When ScYO3 (Cm) is calculated with DFT-PBEsol, the mean electron mass is 2.16 electron masses.
We ran DFT-PBEsol on Y3LuNi4Sb4 (P-43m) (remark: doubtful: the gap is so narrow that the bands may be inverted) and found that its mean electron mass is 0.74 electron masses.